Simulation summary

According to LAK on r2SCAN geometries, a Ga atom (neighbours O at 1.95, 1.95, 1.97, 1.97 and 2.08 Å; H at 1.74 Å; nearest metal In at 2.78 Å; 1.74 Å from the defect) at an O vacancy holding one H (charge -1; as H on metal; the missing O was bonded to 2 In and 1 Ga; nearest metals Ga at 1.8 Å, In at 2.0 Å, In at 2.4 Å, In at 3.4 Å and In at 3.5 Å) in amorphous In-Ga oxide (In:Ga = 2:1) (remark: such values missed their lab check; a learned potential made the glass; it may ionize in a larger cell; metals trap two of the electrons, and in HSE06 such forms are almost never as stable as charge +1; includes a lasting rearrangement of the glass) has a ⁷¹Ga quadrupolar coupling constant C_Q of 9.5 MHz and a η (EFG) of 0.67.
According to HSE06, the P-Mg pair (P_In–Mg_In) in ZB InP (charge 0, spin 1/2, about C1 symmetry, nucleus: In with 4 P at 2.55 to 2.60 Å, 6.38 Å from the atom with the most spin) (remark: rough, as it's sensitive to the k-mesh; the isotropic part lacks core polarization) has a principal ¹¹⁵In hyperfine coupling constant of smallest magnitude of 75.3 MHz, an A(¹¹⁵In) principal value (second largest in magnitude) of 77.2 MHz and a principal ¹¹⁵In hyperfine coupling constant of largest magnitude of 88.7 MHz.